PBEsol gives BaInGaO4 [Imma, No. 74] (remark: doubtful: the cell and its end members may not have kept one structure) a BaIn2O4–BaGa2O4 mixing energy (Fd-3m endmembers as reference) of -0.409 meV atom⁻¹.